Compound & Symmetry & Functional & ΔHf [eV atom⁻¹] & observed \\
\hline
Ta4NiC4 & No. 87 & DFT-PBEsol & -0.45 & - \\
NaMo2O4 & P-1 & r2SCAN+U & -1.93 & - \\
anatase (titania) & - & r2SCAN+U & -3.30 & formation enthalpy = -938.7 kJ/mol (anatase, 298 K) \\
AgSiTe3 & No. 162 & r2SCAN+D4 & 0.00 & - \\
La2ThGeNb2O12 & No. 15 & DFT (r2SCAN) & -3.28 & - \\
CaMgSn & No. 216 & DFT (r2SCAN) & -0.56 & - \\
Rb3ReO5 & No. 152 & r2SCAN0 & -1.88 & - \\
TaNb6Al & No. 200 & DFT (r2SCAN) & -0.13 & - \\